Calculations on a K$_{3}$BP$_{2}$(110) slab (No. 15) (t$_{film}$ = 6.2 Å) with r2SCAN+D3(BJ) yield an ionization potential of 2.96 eV.
Calculations on a neutral In vacancy (site 2 of 7) in In7GaTe2Se6 (Pm) (32-atom cell) with HISS yield a calculated widest gap in the density of states around E$_{F}$ of 1.155 eV and a calculated occupied-unoccupied gap of 0.000 eV.
Calculations on a Cu$_{2}$In$_{2}$Sb(110) slab (No. 12) (t$_{film}$ = 10.5 Å) with PET-MAD-S 1.6 (machine-learned potential) yield a γ$_{surf}$ of 0.28 J m⁻².
Calculations on an ordered Hf$_{0.8}$Ti$_{0.2}$C(100) slab (No. 87) (t$_{film}$ = 14.4 Å) with PBEsol yield a work function of 3.75 eV.
With r2SCAN+D3(BJ), we obtain for NbMoSe4 (R3m) a density of electronic states g(E) within roughly 0.4 eV on either side of the Fermi level of 0.391 states/eV per atom.
With PBEsol, we obtain for Zr$_{5}$Sn$_{3}$S (No. 193) a density of electronic states g(E) within roughly 0.4 eV on either side of the Fermi level of 0.505 states/eV per atom.
With PBEsol+DMFT, we obtain for a Mn$_{6}$Ge$_{2}$P(10$\bar{1}$0) slab (No. 189) (t$_{film}$ = 16.4 Å) a max. long-lived d moment (PM state) of 3.498 Bohr magnetons and a largest instantaneous d-shell magnetic moment of 3.647 Bohr magnetons.
Calculations on GdYPd6In (P3m1) with HSE06 yield an atomic volume of 19.0 Å^3/atom.
Calculations on a TiSiO$_{4}$(010) slab (No. 65) (t$_{film}$ = 12.6 Å) with PBEsol yield a γ$_{surf}$ of 1.06 J m⁻².
Calculations on Sb on the Te site (site 3 of 7) in HgZn$_{7}$SeTe$_{7}$ (No. 6) (1-in-14 replacement) with PBEsol yield a substitution energy of 1.06 eV.
Calculations on a sheet of WTe$_{2}$ (No. 187) (number of layers: 1) with r2SCAN+rVV10 yield a cleavage energy E$_{cl}$ of 0.32 J m⁻².
Calculations on Pt on the Ag site (14-fold site) in LaAg$_{8}$Cu$_{4}$ (No. 12) (1-in-16 replacement) with PET-MAD-S 1.6 (machine-learned potential) yield a substitution energy of -0.67 eV.
With HSE06, we obtain for Na on the Sr site in SrGeP$_{2}$ (No. 122) (1-in-8 replacement) a calculated widest gap in the density of states around E$_{F}$ of 1.322 eV and a calculated occupied-unoccupied gap of 0.000 eV.
Calculations on CdHg2S3 (Cc) with PET-MAD-S 1.6+D3(BJ) (machine-learned potential) (remark: without LO-TO splitting) yield a highest optical phonon frequency at Γ of 295 1/cm.
Calculations on Nb substituting for Ta (site 2 of 3) in Ta6Mo (I4/mmm) (1 in 30) with r2SCAN yield a unit-cell parameter a of 3.269 angstrom, a cell parameter along the c axis of 23.11 angstrom, an average distance from the dopant site to its 8 nearest neighbors of 2.835 angstrom and a change in average atomic volume of 0.002 %.
Calculations on Hf$_{2}$TiRu$_{6}$Fe$_{3}$C$_{3}$ (No. 12) with r2SCAN yield an atomic volume of 12.4 Å^3/atom.
With r2SCAN, we obtain for Pd$_{2}$ZnIn$_{2}$ (No. 127) a calculated band gap of 0.00 eV.
With PBEsol+DMFT, we obtain for SrCuNiP$_{2}$ (No. 119) a max. long-lived d moment (PM state) of 0.071 Bohr magnetons, a largest instantaneous d-shell magnetic moment of 0.954 Bohr magnetons and a quasiparticle mass renormalization of 1.199.
Calculations on a neutral vacancy on the Ni sublattice in Heusler MnNi$_{2}$Sb (periodic cell with 32 atoms) with PBEsol yield a mean radial displacement of the defect's first coordination shell (positive outward) of -0.050 angstrom and a largest displacement magnitude among host-lattice atoms of 0.052 angstrom.
With HSE06, we obtain for a Nb$_{2}$Ru$_{3}$Al(110) slab (No. 123) (t$_{film}$ = 4.4 Å) a work function of 4.56 eV.
With r2SCAN, we obtain for a ZnO(100) slab (No. 87) (t$_{film}$ = 8.2 Å) an electron affinity (EA) of 3.94 eV. When ZnO (wurtzite, P63mc) is measured, the electron affinity is 4.35 eV.
With r2SCAN+rVV10, we obtain for Ni on the Ru site in Hf$_{2}$MoRu (No. 123) (1-in-8 replacement) a substitution energy of 0.81 eV.
With PBEsol, we obtain for CdO (Fm-3m) a density of electronic states g(E) within roughly 0.4 eV on either side of the Fermi level of 0.295 states/eV per atom.
With r2SCAN+SOC, we obtain for Mg on the Nb site in Nb$_{3}$Te$_{4}$ (No. 176) (1-in-18 replacement) a density of electronic states g(E) within roughly 0.4 eV on either side of the Fermi level of 0.374 states/eV per atom.
Calculations on As on the S site (next to 1 Ag, 2 Cr and 1 Ti) in AgCrTiS$_{4}$ (No. 24) (1-in-16 replacement) with LDA yield a net spin magnetisation per cell of 10.97 Bohr magnetons and a largest atomic spin magnetic moment of 2.997 Bohr magnetons.
Calculations on Pb on the Zr site in orthorhombic perovskite SrZrO$_{3}$ (No. 62) (1-in-8 replacement) with r2SCAN yield a unit-cell parameter a of 5.855 angstrom, a unit-cell edge length b of 8.226 angstrom, a cell parameter along the c axis of 5.803 angstrom, an average distance from the dopant site to its 6 nearest neighbors of 2.157 angstrom and a change in average atomic volume of 0.642 %.
With r2SCAN+D3(BJ)-ATM, we obtain for Cu2ZnI4 (I-42m) a directional harmonic mean hole mass ⟨1/m$_{h}$*⟩⁻¹ of 0.666 m_0.
With PBEsol, we obtain for a neutral vacancy on the Ga sublattice (next to 3 Au and 7 Cu) in Au$_{3}$Cu$_{7}$Ga$_{4}$ (No. 2) (pure-element reservoirs, 28-atom supercell) a defect formation enthalpy ΔH$_{f}$ of 1.18 eV.
With rSCAN, we obtain for ordered Zr$_{0.5}$Ti$_{0.5}$N (No. 156) a density of electronic states g(E) within roughly 0.4 eV on either side of the Fermi level of 0.357 states/eV per atom.
Calculations on SrSiV2O8 (P-3) with BEEF-vdW (remark: doubtful: it includes the strain energy of another functional's geometry) yield an E$_{form}$ of -2.64 eV atom⁻¹.
Calculations on NbVAu (No. 65) with HSE12 yield a density of electronic states g(E) within roughly 0.4 eV on either side of the Fermi level of 0.422 states/eV per atom, a modulus of rigidity (Hill average) of 69.60 GPa, an E$_{VRH}$ of 186.5 GPa, a highest Γ-point phonon frequency of the simulation cell of 299.4 1/cm, a Voigt-Reuss-Hill Poisson ratio ν$_{VRH}$ of 0.340 and a longitudinal acoustic velocity (polycrystalline average) of 4.928 km/s.
Calculations on Ti on the vanadium site in MgVO$_{3}$ (No. 63) (1-in-6 replacement) with GW (G0W0@r2SCAN) yield a calculated occupied-unoccupied gap of 3.790 eV.